Calculated properties

- NH$_3$* on Rh(211) with C5H5 preadsorbed at 1.7 nm⁻², 1.78 nm² cell: optB88-vdW//rev-vdW-DF2 (remark: the same calculation in rev-vdW-DF2 missed its lab check on clean surfaces; the search may have missed a lower arrangement of the layer; the clean surface's cell may differ in width) adsorption energy penalty vs. the clean surface (positive = weaker binding) 0.20 eV
- chd adsorbed on Ir(111) precovered with 2.5 Me-amd per nm², 1.61 nm² cell, Me-amd: N,N'-dimethylacetamidinate, chd: 1,3-cyclohexadiene: rev-vdW-DF2 (remark: this method missed its lab check on clean surfaces; the clean surface's cell may differ in width) adsorption energy penalty vs. the clean surface (positive = weaker binding) 0.90 eV